First-principles data

Zn2SnSiO6 (space group R3, No. 146) by MGGAC => electron effective mass 0.28 mₑ
NaLiSeO4 (space group F-43m) by LAK => electron effective mass 0.58 mₑ
RbLiHfF6 (space group P312, No. 149) by GGA-PBEsol => electron effective mass 0.61 mₑ
KGaPo2 (space group I4/mcm, No. 140) by r²SCAN => electron effective mass 0.25 mₑ